First-principles data

a 4-atom platinum nucleus on the clean NiAl(110) surface (lowest form found, unreacted with the surface) was studied in RPBE (remark: the same calculation in r2SCAN+rVV10 missed its lab check; a larger cell may hold a lower, longer shape), where its binding energy per atom against isolated adatoms (positive if bound) equals 0.13 eV, its energy to detach one atom as an isolated adatom equals 0.22 eV, its energy per atom relative to the bulk metal equals -0.03 eV, its binding energy per atom against free atoms (positive if bound) equals 4.86 eV and its energy to split into adsorbed clusters of 2 and 2 atoms equals 0.20 eV.